First-principles data

WC run on rock-salt tantalum monocarbide (#225), C-site Cl, on 1 of 16 sublattice sites (remark: doubtful: it includes the strain energy of another functional's geometry) finished: ΔE_sub = 2.79 eV
PET-MAD-S 1.6 (machine-learned potential) run on orthorhombic HgZnSSe (#25), Hg-site Al, on 1 of 8 sublattice sites finished: ΔE_sub = -1.80 eV
DFT (LDA) run on tetragonal Co2YB2 (#139), Co-site Pd, on 1 of 10 sublattice sites (remark: doubtful: it includes the strain energy of another functional's geometry) finished: ΔE_sub = 0.91 eV
DFT-PBE run on orthorhombic Ag2La (#74), Ag-site Cd, on 1 of 16 sublattice sites (remark: doubtful: it includes the strain energy of another functional's geometry) finished: ΔE_sub = -0.07 eV
SevenNet-0+D3(BJ) (machine-learned potential) run on monoclinic Hf2GeSiO8 (#5), Hf-site Ta (site 2 of 2), on 1 of 4 sublattice sites finished: ΔE_sub = 3.10 eV
MACE-MPA-0 (machine-learned potential) run on cubic Al4RhRu3 (#229), Rh-site Pt, on 1 of 4 sublattice sites finished: ΔE_sub = -0.32 eV
PET-MAD-S 1.6 (machine-learned potential) run on tetragonal AuHf2 (#139), Hf-site vanadium, (001)-oriented, in-plane biaxial strain of -0.75%, 1 of 18 sites doped finished: ΔE_sub = 1.13 eV
PET-OMat-S+D3(BJ) (machine-learned potential) run on monoclinic MoSTe (#8), Mo-site Sc (site 1 of 3), on 1 of 9 sublattice sites finished: ΔE_sub = -1.03 eV
PBE+D3(BJ) run on hexagonal VMoS4 (#187), S-site Cl (next to 3 Mo), on 1 of 16 sublattice sites finished: ΔE_sub = 0.61 eV
PBE+D3 run on rhombohedral Sn4S7Se (#160), S-site As (site 2 of 3), on 1 of 14 sublattice sites (remark: doubtful: it includes the strain energy of another functional's geometry) finished: ΔE_sub = 1.92 eV
RPBE run on Ti2AlN (P63/mmc), W substituting for Ti, 1 in 16 (remark: doubtful: it includes the strain energy of another functional's geometry) finished: ΔE_sub = 1.88 eV
DFT-PBE run on triclinic Al5GaAs4Sb2 (#1), Al-site Ge (site 3 of 5), on 1 of 10 sublattice sites (remark: doubtful: it includes the strain energy of another functional's geometry) finished: ΔE_sub = 1.52 eV
PET-OMat-S+D3(BJ) (machine-learned potential) run on orthorhombic MgCdBr2I2 (#25), I-site Te (next to 2 Cd), on 1 of 8 sublattice sites finished: ΔE_sub = 1.86 eV
AM05 run on monoclinic AlGa4P2As3 (#8), As-site Ge (site 2 of 3), on 1 of 9 sublattice sites (remark: doubtful: it includes the strain energy of another functional's geometry) finished: ΔE_sub = 1.23 eV
PET-OMat-S (machine-learned potential) run on tetragonal CuCd3Th8 (#89), Cd-site Ga (site 3 of 3), on 1 of 6 sublattice sites finished: ΔE_sub = -0.90 eV
r2SCAN+rVV10 run on β-lead monoxide, Pb-site Sb, on 1 of 16 sublattice sites (remark: doubtful: it includes the strain energy of another functional's geometry) finished: ΔE_sub = 0.95 eV
MACE-MPA-0 (machine-learned potential) run on Ga2AlN3 (P3m1), Hg substituting for Ga (site 2 of 2), 1 in 8 finished: ΔE_sub = 5.04 eV
MACE-MPA-0 (machine-learned potential) run on monoclinic H6AlO4Cl (#15), Cl-site I, on 1 of 4 sublattice sites finished: ΔE_sub = 1.14 eV
PET-OMAD-S (machine-learned potential) run on tetragonal PbBe2LiGe (#129), Ge-site As, on 1 of 6 sublattice sites finished: ΔE_sub = -0.10 eV
DFT-PBE run on rhombohedral ZrCdN2 (#166), N-site S, on 1 of 14 sublattice sites (remark: doubtful: it includes the strain energy of another functional's geometry) finished: ΔE_sub = 0.44 eV
DFT-PBE run on hexagonal AlNb6SiC4 (#187), C-site B (site 2 of 2), on 1 of 16 sublattice sites (remark: doubtful: it includes the strain energy of another functional's geometry) finished: ΔE_sub = -0.07 eV
DFT-PBE run on C15b Ni4MgCa, Mg-site Ag, on 1 of 4 sublattice sites (remark: doubtful: it includes the strain energy of another functional's geometry) finished: ΔE_sub = 0.50 eV
DFT (LDA) run on rhombohedral Mo2S3Se (#160), Mo-site Ga (next to 6 S), on 1 of 8 sublattice sites (remark: doubtful: it includes the strain energy of another functional's geometry) finished: ΔE_sub = 4.67 eV
SevenNet-0 (machine-learned potential) run on GaAl2N3 (Cm), Si substituting for Ga (site 2 of 2), 1 in 6 finished: ΔE_sub = -1.30 eV